DFT results

slab model of the monoclinic HfO2 (110) surface (P21/c, free-standing, 8 cation layers), with 1 × (O replaced by NH) on each face per 38 Å² cell by r2SCAN+rVV10 (remark: not checked against measurements) → mean cation Bader charge in cation layer 1 (counted from the surface, mean of both faces) 2.55 e, mean cation Bader charge in cation layer 2 (counted from the surface, mean of both faces) 2.61 e, mean cation Bader charge in cation layer 3 (counted from the surface, mean of both faces) 2.65 e, mean cation Bader charge in cation layer 4 (counted from the surface, mean of both faces) 2.65 e
a free-standing (100) film of 8 cation layers cut from tetragonal (P42/nmc) Hf0.5Zr0.5O2, indexed on a 3.6 × 3.6 × 5.2 Å cell, Hf and Zr in alternate planes, with 3 × (O replaced by 2 F) on each face per 37 Å² cell by r2SCAN+rVV10 (remark: not checked against measurements; it may have no barrier to the lower form; only metastable) → mean cation Bader charge in cation layer 1 (counted from the face with the higher vacuum level) 2.75 e, mean cation Bader charge in cation layer 2 (counted from the face with the higher vacuum level) 2.70 e, mean cation Bader charge in cation layer 3 (counted from the face with the higher vacuum level) 2.68 e, mean cation Bader charge in cation layer 4 (counted from the face with the higher vacuum level) 2.68 e, mean cation Bader charge in cation layer 5 (counted from the face with the higher vacuum level) 2.69 e, mean cation Bader charge in cation layer 6 (counted from the face with the higher vacuum level) 2.68 e
slab model of the monoclinic ZrO2 (110) surface (P21/c, free-standing, 8 cation layers), with 2 × (O replaced by 2 F) on each face per 39 Å² cell by r2SCAN+rVV10 (remark: not checked against measurements) → mean cation Bader charge in cation layer 1 (counted from the surface, mean of both faces) 2.71 e, mean cation Bader charge in cation layer 2 (counted from the surface, mean of both faces) 2.70 e, mean cation Bader charge in cation layer 3 (counted from the surface, mean of both faces) 2.68 e, mean cation Bader charge in cation layer 4 (counted from the surface, mean of both faces) 2.67 e